Relaxed structures from a DFT study of interstitial Li at the C core of the basal 30° Shockley partial in SiC (P63mc)

They can include metastable forms and reference structures, such as a clean host or a free molecule. Learned potentials proposed many of the starting structures, and made any amorphous part.

The defect in the dipole's cell (C448LiSi448, charge -1), relaxed in r2SCAN:
897
Lattice="19.1785 -20.1684 -0.681 18.2296 20.1684 0.7312 0 0 12.3107" pbc="T T T"
Si 20.822 -2.2 0.133
C 15.451 -0.339 0.069
C 17.263 -17.957 0.193
Si 20.827 -17.333 0.197
C 20.901 -5.355 0.242
Si 19.109 -4.73 0.228
C 19.06 -2.835 0.157
C 24.434 -2.801 0.185
Si 15.51 -2.228 0.183
Si 26.209 -2.138 0.197
Si 11.785 0.229 0.193
C 15.548 -15.435 0.286
C 20.881 -15.441 0.252
Si 19.109 -14.809 0.261
C 19.138 -12.913 0.292
C 24.497 -12.924 0.317
Si 15.583 -12.289 0.324
Si 20.923 -12.29 0.293
C 15.593 -10.406 0.322
C 20.932 -10.399 0.304
Si 17.37 -9.774 0.302
Si 22.713 -9.764 0.326
C 17.366 -7.883 0.283
C 22.707 -7.862 0.319
Si 15.586 -7.265 0.297
Si 20.92 -7.245 0.284
C 15.574 -5.384 0.268
Si 13.793 -4.768 0.306
Si 24.474 -4.697 0.279
C 13.771 -2.884 0.262
C 13.804 -12.904 0.364
C 10.256 -10.391 0.426
C 26.287 -10.404 0.387
Si 12.037 -9.775 0.373
C 12.035 -7.897 0.354
Si 10.252 -7.289 0.408
Si 26.285 -7.213 0.394
C 10.248 -5.428 0.415
C 26.281 -5.3 0.36
Si 28.07 -9.77 0.454
C 28.066 -7.857 0.479
Si 8.479 -4.787 0.505
Si 29.894 -4.7 0.544
Si 10.24 -2.326 0.511
C 31.672 -5.352 0.598
C 8.475 -2.916 0.569
C 29.938 -2.803 0.604
Si 4.99 -2.219 0.647
C 3.21 -2.845 0.663
Si 31.751 -2.193 0.69
C 5.048 -0.325 0.732
C 31.877 -0.298 0.837
Si 3.309 0.312 0.766
Si 8.58 0.252 0.778
Si 35.413 0.321 0.838
Si 30.14 0.344 0.911
C 3.413 2.204 0.877
C 8.807 2.134 1.022
C 30.2 2.242 1.026
Si 7.029 2.797 0.954
Si 33.735 2.846 0.962
C 7.078 4.694 1.004
Si 5.296 5.341 0.97
Si 7.11 7.858 1.045
C 10.216 -0.516 1.074
Si 28.479 2.973 1.142
Si 10.699 5.291 1.127
Si 32.015 5.375 1.07
C 10.691 7.21 1.128
C 28.489 4.828 1.163
Si 26.709 5.422 1.241
C 26.707 7.298 1.232
Si 12.473 7.849 1.208
Si 28.487 7.907 1.172
C 12.465 9.752 1.218
Si 24.927 10.403 1.227
C 24.929 12.283 1.221
Si 12.472 12.921 1.249
C 25 2.253 1.316
Si 12.538 2.782 1.342
C 12.504 4.682 1.252
C 23.183 4.753 1.322
Si 16.078 5.346 1.328
Si 21.405 5.373 1.343
C 16.053 7.244 1.285
C 21.385 7.265 1.31
Si 17.828 7.875 1.305
Si 23.154 7.899 1.285
C 17.818 9.764 1.293
C 23.15 9.777 1.266
Si 14.248 10.387 1.263
Si 19.597 10.399 1.293
C 14.252 12.289 1.283
C 19.602 12.292 1.3
Si 17.827 12.914 1.309
Si 23.159 12.912 1.268
C 17.849 14.803 1.34
C 23.171 14.792 1.297
Si 16.079 15.437 1.339
Si 21.408 15.432 1.336
Si 25.076 0.353 1.438
C 14.365 2.186 1.414
C 19.713 2.215 1.428
Si 17.923 2.835 1.426
Si 23.226 2.866 1.372
C 17.869 4.725 1.359
C 16.126 17.332 1.401
Si 17.916 17.963 1.417
C 23.347 -0.297 1.527
Si 19.816 0.32 1.536
C 17.99 19.858 1.496
C 18.072 -0.322 1.577
Si 14.547 0.288 1.578
C 19.922 -17.959 1.723
Si 18.161 -17.329 1.741
C 16.406 -2.85 1.73
C 21.735 -2.824 1.695
Si 18.158 -2.211 1.685
Si 23.504 -2.182 1.69
C 12.856 -0.375 1.653
C 18.21 -15.439 1.795
Si 16.443 -14.805 1.825
Si 21.786 -14.812 1.801
C 21.814 -12.914 1.831
Si 18.249 -12.29 1.836
C 18.26 -10.403 1.84
Si 20.038 -9.769 1.84
C 14.709 -7.898 1.846
C 20.033 -7.873 1.825
Si 18.25 -7.255 1.816
C 18.231 -5.368 1.78
C 23.584 -5.336 1.82
Si 16.446 -4.742 1.791
Si 21.784 -4.719 1.775
C 27.207 -2.722 1.817
Si 12.881 -2.271 1.796
C 16.468 -12.913 1.855
Si 12.922 -12.274 1.914
Si 23.605 -12.296 1.854
C 12.929 -10.399 1.906
C 23.609 -10.398 1.872
Si 14.707 -9.779 1.867
Si 25.393 -9.762 1.917
C 25.388 -7.849 1.922
Si 12.931 -7.291 1.881
Si 23.598 -7.232 1.863
C 12.933 -5.429 1.863
Si 11.157 -4.842 1.937
Si 27.191 -4.656 1.905
C 11.173 -3.016 1.938
Si 9.364 -9.772 1.974
C 9.363 -7.898 1.961
Si 7.589 -7.274 2.023
Si 28.965 -7.226 2.035
C 7.59 -5.404 2.047
C 28.975 -5.319 2.052
Si 5.829 -4.753 2.106
Si 7.606 -2.248 2.124
Si 29.051 -2.16 2.145
Si 32.58 -4.724 2.161
C 5.839 -2.868 2.167
C 32.628 -2.826 2.228
Si 2.341 -2.209 2.216
C 7.61 -0.359 2.236
Si 34.427 -2.202 2.267
C 2.406 -0.314 2.291
Si 0.657 0.318 2.315
Si 5.92 0.297 2.299
Si 27.635 0.551 2.348
C 34.514 -0.307 2.366
Si 32.758 0.329 2.403
Si 4.326 2.828 2.438
C 29.273 -0.294 2.455
C 6.092 2.185 2.456
C 32.841 2.219 2.497
C 4.383 4.72 2.492
Si 9.797 2.723 2.619
Si 31.09 2.862 2.567
C 9.796 4.645 2.632
C 31.123 4.75 2.615
Si 8.002 5.303 2.565
C 8.008 7.219 2.589
C 27.62 2.369 2.706
Si 29.368 5.42 2.695
C 29.375 7.296 2.703
Si 9.793 7.845 2.657
C 9.787 9.753 2.682
Si 11.569 10.389 2.747
C 10.249 -0.526 2.825
Si 25.852 2.919 2.825
C 25.827 4.792 2.798
Si 13.395 5.323 2.8
Si 24.054 5.398 2.845
C 13.375 7.228 2.762
C 24.043 7.283 2.821
Si 15.154 7.863 2.812
Si 20.494 7.885 2.847
Si 25.817 7.906 2.777
C 15.144 9.757 2.808
C 20.486 9.77 2.83
C 25.815 9.778 2.758
Si 16.925 10.393 2.83
Si 22.263 10.404 2.809
C 11.569 12.298 2.773
C 16.931 12.29 2.843
C 22.267 12.291 2.811
Si 15.152 12.913 2.832
Si 20.495 12.915 2.839
C 11.644 2.147 2.875
C 22.361 2.23 2.931
Si 15.244 2.819 2.948
C 15.194 4.712 2.869
C 20.529 4.736 2.894
Si 18.747 5.36 2.891
C 18.722 7.255 2.851
C 15.176 14.806 2.863
C 20.513 14.801 2.87
Si 18.747 15.435 2.888
C 18.787 17.329 2.946
C 26.056 -0.247 2.992
Si 22.451 0.335 3.047
C 17.047 2.205 2.976
Si 20.581 2.848 2.953
C 15.432 -0.335 3.145
C 20.709 -0.312 3.094
Si 11.882 0.25 3.101
Si 17.167 0.309 3.1
C 19.058 -2.836 3.239
Si 20.82 -2.2 3.214
C 17.263 -17.957 3.27
Si 20.826 -17.331 3.276
C 20.881 -15.441 3.33
Si 19.109 -14.809 3.339
C 15.573 -5.382 3.346
C 20.9 -5.355 3.322
Si 19.108 -4.73 3.308
C 13.768 -2.879 3.335
C 24.45 -2.788 3.262
Si 15.507 -2.225 3.261
Si 26.237 -2.118 3.281
C 15.549 -15.434 3.364
C 13.804 -12.904 3.442
C 19.138 -12.913 3.37
C 24.5 -12.929 3.394
Si 15.584 -12.289 3.403
Si 20.923 -12.291 3.371
C 15.593 -10.407 3.403
C 20.931 -10.399 3.382
Si 17.37 -9.773 3.38
Si 22.713 -9.765 3.403
C 12.035 -7.898 3.433
C 17.366 -7.882 3.362
C 22.707 -7.864 3.397
Si 15.586 -7.264 3.375
Si 20.919 -7.246 3.363
C 26.284 -5.301 3.436
Si 13.792 -4.766 3.382
Si 24.48 -4.691 3.356
Si 10.265 -2.327 3.419
C 10.256 -10.39 3.505
C 26.288 -10.406 3.465
Si 12.037 -9.775 3.453
Si 28.07 -9.771 3.53
Si 10.252 -7.29 3.491
Si 26.285 -7.213 3.47
C 10.25 -5.429 3.491
C 28.067 -7.857 3.556
Si 8.483 -4.783 3.574
Si 29.893 -4.702 3.627
C 8.489 -2.907 3.616
C 31.671 -5.352 3.676
C 3.204 -2.848 3.741
C 29.934 -2.804 3.695
Si 4.981 -2.222 3.725
Si 8.674 0.218 3.707
Si 31.746 -2.188 3.776
C 5.02 -0.328 3.81
Si 3.293 0.313 3.847
C 31.857 -0.294 3.934
Si 35.416 0.321 3.916
Si 30.1 0.352 4.006
C 3.411 2.204 3.955
Si 7.048 2.774 4.024
Si 33.735 2.846 4.04
Si 5.302 5.333 4.046
C 8.845 2.102 4.08
C 30.203 2.24 4.11
C 7.088 4.679 4.08
Si 32.016 5.375 4.147
Si 7.112 7.856 4.122
Si 28.474 2.929 4.23
C 28.485 4.804 4.245
Si 10.699 5.29 4.204
C 10.69 7.209 4.205
C 12.504 4.687 4.332
Si 26.711 5.417 4.319
C 26.708 7.295 4.31
Si 12.473 7.848 4.285
Si 28.486 7.909 4.251
C 12.464 9.751 4.295
C 23.149 9.777 4.343
Si 14.248 10.387 4.34
Si 24.927 10.403 4.306
C 24.928 12.282 4.301
Si 12.472 12.92 4.327
Si 23.158 12.91 4.347
C 25 2.262 4.391
Si 12.538 2.789 4.42
Si 23.226 2.867 4.448
C 17.867 4.725 4.437
C 23.183 4.754 4.4
Si 16.076 5.346 4.406
Si 21.405 5.374 4.42
C 16.053 7.244 4.363
C 21.384 7.265 4.388
Si 17.828 7.874 4.383
Si 23.154 7.899 4.362
C 17.818 9.764 4.371
Si 19.597 10.399 4.371
C 14.252 12.289 4.361
C 19.602 12.291 4.378
Si 17.827 12.914 4.387
C 17.85 14.803 4.418
C 23.169 14.789 4.377
Si 16.079 15.436 4.417
Si 21.406 15.43 4.414
Si 25.115 0.37 4.499
C 14.357 2.188 4.492
C 19.71 2.215 4.507
Si 17.92 2.834 4.506
C 16.127 17.332 4.478
Si 17.917 17.963 4.496
C 23.367 -0.289 4.589
Si 14.496 0.29 4.648
Si 19.808 0.319 4.616
C 17.992 19.858 4.575
C 12.761 -0.369 4.69
C 18.061 -0.322 4.658
C 19.922 -17.959 4.801
Si 18.161 -17.329 4.819
C 16.398 -2.846 4.811
C 21.738 -2.821 4.771
Si 18.152 -2.211 4.765
Si 23.508 -2.174 4.763
C 18.21 -15.44 4.873
Si 16.443 -14.805 4.903
Si 21.789 -14.815 4.878
C 16.468 -12.913 4.934
C 21.816 -12.916 4.908
Si 18.249 -12.29 4.914
Si 23.606 -12.297 4.931
C 18.259 -10.402 4.919
C 23.61 -10.398 4.949
Si 14.704 -9.773 4.945
Si 20.038 -9.769 4.918
C 14.701 -7.887 4.923
C 20.032 -7.873 4.903
Si 18.248 -7.253 4.895
Si 23.598 -7.231 4.938
C 12.912 -5.398 4.939
C 18.228 -5.366 4.858
C 23.585 -5.336 4.895
Si 16.442 -4.739 4.87
Si 21.786 -4.717 4.853
C 27.198 -2.732 4.898
Si 12.849 -2.254 4.856
Si 12.923 -12.273 4.992
C 12.928 -10.397 4.985
Si 25.393 -9.762 4.993
C 9.363 -7.895 5.042
C 25.389 -7.848 4.999
Si 12.921 -7.271 4.959
Si 11.134 -4.778 5.002
Si 27.189 -4.659 4.983
C 11.116 -2.906 4.98
Si 9.365 -9.769 5.054
Si 7.59 -7.269 5.1
Si 28.965 -7.228 5.113
C 7.595 -5.397 5.122
C 28.973 -5.323 5.131
Si 5.833 -4.751 5.181
Si 32.582 -4.725 5.238
C 5.851 -2.866 5.235
Si 7.632 -2.258 5.183
Si 29.022 -2.149 5.224
C 7.664 -0.374 5.219
C 32.634 -2.829 5.304
Si 2.343 -2.209 5.296
Si 34.431 -2.202 5.344
Si 5.946 0.287 5.338
C 2.407 -0.314 5.377
C 34.522 -0.307 5.442
Si 0.658 0.318 5.398
C 29.16 -0.263 5.516
Si 32.771 0.33 5.472
C 6.108 2.176 5.528
Si 4.336 2.822 5.512
C 32.845 2.22 5.574
Si 31.094 2.864 5.641
C 4.388 4.715 5.569
Si 8.004 5.3 5.641
Si 9.797 2.709 5.693
C 9.795 4.64 5.708
C 31.124 4.752 5.692
C 8.007 7.218 5.666
Si 9.792 7.846 5.733
C 27.591 2.373 5.779
Si 29.37 5.423 5.764
C 13.375 7.229 5.841
C 29.376 7.298 5.778
C 9.786 9.754 5.759
C 25.815 9.78 5.836
Si 11.569 10.389 5.825
Si 25.838 2.93 5.9
C 15.191 4.711 5.947
C 25.822 4.799 5.878
Si 13.393 5.324 5.88
Si 24.051 5.402 5.923
C 18.722 7.254 5.929
C 24.042 7.285 5.899
Si 15.154 7.863 5.89
Si 20.494 7.885 5.924
Si 25.817 7.907 5.854
C 15.144 9.757 5.886
C 20.486 9.77 5.908
Si 16.925 10.392 5.908
Si 22.263 10.404 5.888
C 11.569 12.298 5.851
C 16.931 12.289 5.921
C 22.267 12.291 5.89
Si 15.152 12.913 5.909
Si 20.495 12.915 5.918
C 15.177 14.805 5.941
C 20.514 14.801 5.949
C 25.95 -0.285 6.047
C 11.639 2.15 5.954
C 22.363 2.23 6.008
Si 15.238 2.818 6.028
Si 20.58 2.847 6.031
C 20.53 4.736 5.972
Si 18.746 5.359 5.968
Si 18.747 15.435 5.967
C 18.788 17.329 6.025
Si 22.461 0.335 6.116
Si 27.59 0.555 6.142
C 17.04 2.205 6.054
C 15.394 -0.332 6.218
C 20.713 -0.312 6.169
Si 11.814 0.238 6.167
Si 17.143 0.308 6.174
C 17.264 -17.957 6.349
C 19.057 -2.834 6.316
C 24.435 -2.801 6.341
Si 15.485 -2.22 6.337
Si 20.82 -2.2 6.29
Si 20.831 -17.334 6.352
C 15.548 -15.435 6.442
C 20.883 -15.443 6.406
Si 19.111 -14.81 6.416
C 19.139 -12.914 6.447
Si 20.924 -12.291 6.448
C 17.362 -7.879 6.439
Si 20.919 -7.245 6.44
C 15.562 -5.374 6.423
C 20.899 -5.354 6.398
Si 19.106 -4.729 6.385
Si 24.474 -4.697 6.434
C 13.737 -2.858 6.41
Si 26.209 -2.138 6.353
C 10.191 -0.464 6.36
C 13.804 -12.903 6.52
C 24.499 -12.927 6.472
Si 15.583 -12.287 6.48
C 15.592 -10.403 6.479
C 20.932 -10.399 6.459
C 26.287 -10.404 6.541
Si 12.036 -9.768 6.53
Si 17.368 -9.771 6.458
Si 22.714 -9.764 6.48
C 12.033 -7.888 6.51
C 22.707 -7.862 6.474
Si 15.581 -7.257 6.453
Si 26.285 -7.213 6.549
C 26.282 -5.301 6.515
Si 13.778 -4.748 6.46
Si 10.235 -2.254 6.542
C 10.257 -10.388 6.584
Si 28.07 -9.771 6.608
C 28.067 -7.857 6.634
Si 10.255 -7.268 6.565
C 10.253 -5.399 6.565
Si 8.483 -4.766 6.654
Si 29.894 -4.7 6.7
C 8.477 -2.896 6.7
C 31.672 -5.352 6.753
C 3.216 -2.845 6.818
C 29.938 -2.803 6.76
Si 5 -2.221 6.801
Si 31.751 -2.193 6.846
Si 8.566 0.197 6.756
C 5.067 -0.327 6.883
Si 3.321 0.31 6.923
C 31.876 -0.298 6.993
Si 35.415 0.32 6.997
C 3.42 2.202 7.03
Si 30.14 0.344 7.066
Si 7.046 2.781 7.109
Si 33.735 2.845 7.118
Si 5.3 5.335 7.123
C 8.837 2.111 7.169
C 30.2 2.242 7.181
C 7.085 4.685 7.157
Si 32.015 5.376 7.226
Si 7.11 7.859 7.197
Si 28.479 2.973 7.298
C 28.489 4.828 7.319
Si 10.7 5.296 7.276
C 10.689 7.212 7.281
Si 28.487 7.909 7.329
C 12.5 4.685 7.413
Si 26.71 5.423 7.396
C 16.052 7.243 7.44
C 26.708 7.299 7.388
Si 12.473 7.849 7.363
Si 23.155 7.9 7.44
C 12.464 9.752 7.373
C 17.818 9.764 7.449
C 23.15 9.778 7.422
Si 14.248 10.387 7.418
Si 19.596 10.399 7.449
Si 24.928 10.406 7.383
C 14.252 12.289 7.438
C 24.93 12.286 7.379
Si 12.472 12.921 7.405
Si 23.16 12.913 7.425
C 25 2.253 7.471
Si 12.535 2.784 7.502
Si 23.225 2.866 7.527
C 17.866 4.724 7.515
C 23.184 4.754 7.478
Si 16.075 5.345 7.484
Si 21.405 5.374 7.498
C 21.385 7.265 7.465
Si 17.827 7.874 7.461
C 19.602 12.292 7.456
Si 17.827 12.914 7.465
C 17.85 14.803 7.497
C 23.174 14.793 7.454
Si 16.079 15.437 7.496
Si 21.411 15.432 7.492
Si 25.076 0.353 7.593
C 14.354 2.191 7.576
C 19.708 2.215 7.584
Si 17.917 2.833 7.583
C 16.127 17.332 7.557
Si 17.918 17.963 7.575
C 18.05 -0.322 7.729
C 23.348 -0.298 7.682
Si 14.479 0.293 7.744
Si 19.803 0.319 7.69
C 17.993 19.858 7.657
C 21.735 -2.824 7.85
Si 18.144 -2.21 7.84
Si 23.504 -2.182 7.845
C 12.749 -0.341 7.83
C 19.927 -17.96 7.878
Si 18.164 -17.33 7.896
C 18.224 -5.364 7.935
Si 16.436 -4.736 7.946
Si 21.784 -4.719 7.931
C 16.386 -2.843 7.885
C 18.212 -15.44 7.95
Si 16.444 -14.805 7.98
Si 21.788 -14.814 7.955
C 16.469 -12.912 8.01
C 21.815 -12.915 7.986
Si 18.25 -12.289 7.991
Si 23.604 -12.295 8.008
C 18.259 -10.402 7.996
C 23.609 -10.397 8.026
Si 14.703 -9.77 8.022
Si 20.038 -9.768 7.995
C 14.698 -7.884 8.001
C 20.03 -7.872 7.98
Si 12.919 -7.264 8.036
Si 18.246 -7.252 7.972
Si 23.598 -7.231 8.017
C 12.908 -5.391 8.018
C 23.584 -5.336 7.975
C 27.207 -2.722 7.972
Si 12.832 -2.231 7.952
Li 10.362 0.683 7.977
Si 12.922 -12.271 8.069
C 12.927 -10.395 8.061
Si 9.367 -9.762 8.13
Si 25.393 -9.761 8.071
C 9.367 -7.884 8.117
C 25.388 -7.849 8.077
Si 11.131 -4.761 8.091
Si 27.191 -4.656 8.06
C 11.105 -2.9 8.089
Si 7.592 -7.263 8.178
Si 28.965 -7.226 8.191
C 7.598 -5.392 8.202
C 28.975 -5.319 8.207
Si 5.838 -4.745 8.261
Si 32.58 -4.724 8.316
C 5.859 -2.86 8.32
Si 7.639 -2.235 8.278
Si 29.051 -2.16 8.3
C 32.628 -2.826 8.384
Si 2.352 -2.209 8.373
Si 34.427 -2.202 8.423
C 7.698 -0.349 8.365
Si 5.976 0.291 8.442
C 2.425 -0.314 8.452
C 34.513 -0.307 8.522
Si 0.669 0.317 8.474
Si 27.635 0.551 8.504
C 29.273 -0.294 8.611
Si 32.758 0.329 8.559
C 6.104 2.184 8.609
Si 4.335 2.824 8.59
C 4.386 4.717 8.647
C 32.841 2.219 8.652
Si 31.09 2.862 8.722
Si 7.989 5.317 8.721
C 8.004 7.227 8.744
Si 9.761 2.797 8.823
C 9.789 4.679 8.792
C 31.123 4.75 8.77
Si 29.369 5.421 8.85
Si 9.792 7.847 8.812
C 9.787 9.754 8.837
C 27.62 2.369 8.861
C 13.374 7.227 8.919
C 29.376 7.297 8.859
Si 25.819 7.909 8.932
C 25.817 9.783 8.914
Si 11.569 10.39 8.903
C 11.569 12.299 8.929
C 11.616 2.146 9.04
Si 25.852 2.919 8.981
C 15.19 4.71 9.027
C 20.529 4.736 9.048
C 25.828 4.792 8.954
Si 13.391 5.321 8.96
Si 18.746 5.36 9.045
Si 24.055 5.4 9
C 18.722 7.255 9.006
C 24.044 7.284 8.976
Si 15.153 7.862 8.968
Si 20.494 7.885 9.002
C 15.143 9.757 8.963
C 20.486 9.771 8.986
Si 16.925 10.392 8.985
Si 22.263 10.406 8.965
C 16.93 12.289 8.999
C 22.268 12.293 8.967
Si 15.152 12.913 8.987
Si 20.496 12.916 8.995
C 15.176 14.806 9.018
C 20.516 14.802 9.026
Si 18.75 15.436 9.044
C 26.057 -0.247 9.146
C 17.04 2.204 9.134
C 22.36 2.23 9.085
Si 15.236 2.816 9.109
Si 20.58 2.847 9.107
C 18.794 17.33 9.102
C 20.706 -0.312 9.244
Si 22.45 0.335 9.2
C 15.398 -0.332 9.307
Si 17.146 0.308 9.255
C 17.264 -17.957 9.425
Si 20.832 -17.334 9.43
C 19.055 -2.836 9.389
C 24.451 -2.788 9.417
Si 15.484 -2.221 9.419
Si 20.817 -2.2 9.366
Si 26.237 -2.118 9.436
C 15.549 -15.434 9.518
C 20.883 -15.442 9.484
Si 19.11 -14.81 9.494
C 19.138 -12.914 9.525
Si 20.923 -12.29 9.526
C 20.931 -10.399 9.536
Si 17.368 -9.771 9.535
C 17.362 -7.879 9.517
Si 15.58 -7.258 9.53
Si 20.919 -7.245 9.518
C 15.562 -5.374 9.501
C 20.899 -5.355 9.476
Si 13.777 -4.749 9.538
Si 19.106 -4.73 9.461
Si 24.48 -4.691 9.511
C 13.735 -2.86 9.497
Si 11.892 0.219 9.46
C 13.805 -12.903 9.597
C 24.496 -12.923 9.551
Si 15.583 -12.286 9.557
C 15.592 -10.403 9.556
C 26.287 -10.403 9.62
Si 12.036 -9.767 9.607
Si 22.713 -9.764 9.558
C 12.033 -7.887 9.587
C 22.706 -7.863 9.552
Si 10.255 -7.266 9.645
Si 26.285 -7.213 9.626
C 26.284 -5.301 9.591
C 10.257 -10.387 9.659
Si 28.07 -9.77 9.686
C 28.067 -7.857 9.711
C 10.254 -5.395 9.652
Si 8.485 -4.762 9.735
Si 10.244 -2.243 9.67
C 10.265 -0.443 9.715
C 31.671 -5.352 9.831
Si 29.893 -4.702 9.782
C 8.485 -2.89 9.792
C 29.934 -2.804 9.85
C 3.219 -2.843 9.898
Si 5.004 -2.218 9.882
Si 31.746 -2.188 9.931
C 5.078 -0.325 9.975
Si 3.328 0.311 10.006
Si 8.661 0.253 9.964
C 31.856 -0.294 10.089
Si 35.418 0.321 10.07
C 3.42 2.202 10.109
Si 30.1 0.352 10.161
Si 7.029 2.797 10.186
Si 33.736 2.846 10.194
C 7.076 4.696 10.237
Si 5.295 5.342 10.203
C 8.807 2.152 10.259
C 30.203 2.24 10.265
Si 32.016 5.376 10.302
Si 7.108 7.86 10.278
Si 28.473 2.929 10.385
C 28.485 4.804 10.4
Si 10.699 5.302 10.37
C 10.69 7.215 10.363
Si 12.473 7.851 10.442
Si 28.487 7.911 10.405
C 25 2.262 10.545
C 12.498 4.679 10.493
Si 26.712 5.418 10.474
C 16.053 7.244 10.518
C 21.385 7.266 10.542
C 26.709 7.297 10.465
Si 17.828 7.875 10.538
Si 23.154 7.9 10.517
C 12.465 9.753 10.451
C 17.818 9.764 10.526
C 23.15 9.778 10.498
Si 14.248 10.388 10.496
Si 19.597 10.399 10.526
Si 24.928 10.406 10.46
C 14.252 12.289 10.516
C 19.602 12.292 10.533
C 24.93 12.286 10.454
Si 12.472 12.921 10.483
Si 17.827 12.914 10.542
Si 23.16 12.914 10.502
C 23.175 14.795 10.532
Si 12.52 2.775 10.589
Si 23.226 2.867 10.602
C 17.868 4.725 10.591
C 23.183 4.755 10.554
Si 16.078 5.346 10.561
Si 21.405 5.374 10.575
C 17.85 14.804 10.573
Si 16.08 15.437 10.572
Si 21.412 15.434 10.57
C 16.128 17.332 10.633
C 23.366 -0.289 10.742
Si 25.115 0.37 10.653
C 14.35 2.183 10.657
C 19.712 2.215 10.661
Si 17.921 2.835 10.659
Si 17.919 17.963 10.65
C 17.995 19.858 10.728
C 18.065 -0.323 10.804
Si 19.81 0.319 10.766
C 21.737 -2.821 10.924
Si 18.152 -2.211 10.915
Si 23.507 -2.174 10.916
Si 14.515 0.287 10.853
C 19.924 -17.96 10.955
Si 18.162 -17.33 10.973
C 18.211 -15.44 11.028
Si 21.787 -14.814 11.034
Si 18.248 -7.253 11.049
C 18.228 -5.366 11.012
C 23.585 -5.336 11.049
Si 16.442 -4.74 11.022
Si 21.786 -4.717 11.007
C 16.398 -2.849 10.959
C 12.793 -0.378 10.988
Si 16.443 -14.805 11.058
C 16.469 -12.913 11.087
C 21.815 -12.915 11.064
Si 12.923 -12.273 11.145
Si 18.25 -12.29 11.068
Si 23.603 -12.294 11.087
C 12.928 -10.397 11.137
C 18.259 -10.403 11.072
C 23.609 -10.396 11.104
Si 14.703 -9.772 11.099
Si 20.038 -9.769 11.072
Si 25.393 -9.761 11.15
C 14.699 -7.886 11.079
C 20.032 -7.873 11.058
Si 12.919 -7.269 11.115
Si 23.598 -7.231 11.094
C 12.909 -5.394 11.099
Si 27.189 -4.659 11.138
C 27.198 -2.732 11.053
Si 12.853 -2.258 11.057
Si 9.365 -9.768 11.205
C 9.363 -7.894 11.19
C 25.389 -7.848 11.155
Si 11.13 -4.769 11.185
C 11.105 -2.889 11.213
Si 7.591 -7.269 11.254
Si 28.965 -7.227 11.269
C 7.597 -5.397 11.278
C 28.973 -5.323 11.286
Si 5.838 -4.746 11.34
Si 32.582 -4.725 11.393
C 5.863 -2.857 11.403
Si 2.346 -2.208 11.449
Si 7.647 -2.243 11.363
Si 29.021 -2.149 11.379
C 32.634 -2.829 11.459
Si 34.43 -2.202 11.499
C 7.731 -0.351 11.486
C 2.414 -0.313 11.524
Si 0.662 0.318 11.549
Si 5.984 0.292 11.535
C 34.522 -0.307 11.596
Si 32.77 0.33 11.627
C 29.16 -0.263 11.671
C 6.101 2.184 11.69
C 32.845 2.22 11.729
Si 4.331 2.823 11.67
C 4.384 4.718 11.726
Si 31.094 2.864 11.796
C 31.124 4.752 11.847
Si 7.997 5.308 11.799
C 8.006 7.223 11.822
C 27.591 2.373 11.934
Si 9.772 2.723 11.866
C 9.79 4.649 11.869
Si 29.37 5.423 11.919
C 29.376 7.298 11.932
Si 9.792 7.848 11.892
C 9.786 9.755 11.916
C 25.822 4.799 12.033
Si 13.396 5.323 12.034
C 13.376 7.228 11.995
Si 15.154 7.863 12.045
Si 25.817 7.907 12.009
C 15.144 9.757 12.041
C 25.816 9.78 11.99
Si 11.569 10.39 11.981
Si 22.263 10.405 12.042
C 11.569 12.299 12.007
C 22.267 12.292 12.043
C 11.605 2.124 12.124
Si 25.838 2.93 12.055
C 15.194 4.712 12.101
C 20.531 4.736 12.126
Si 18.747 5.36 12.123
Si 24.051 5.402 12.078
C 18.723 7.255 12.083
C 24.042 7.285 12.054
Si 20.494 7.885 12.079
C 20.486 9.771 12.063
Si 16.925 10.393 12.063
C 16.931 12.289 12.076
Si 15.152 12.913 12.065
Si 20.496 12.916 12.072
C 15.177 14.805 12.096
C 20.515 14.802 12.103
Si 18.748 15.436 12.121
C 25.949 -0.285 12.202
C 17.048 2.205 12.209
C 22.365 2.23 12.163
Si 15.244 2.82 12.183
Si 20.583 2.847 12.185
C 18.79 17.33 12.179
C 20.716 -0.312 12.321
Si 17.176 0.309 12.33
Si 22.462 0.335 12.27
Si 27.59 0.555 12.297
